Mg2CdS3 in Fdd2 was studied in a fit to the RPA's screening (on r2SCAN's bands), where its screening parameter equals 1.20 Å⁻¹.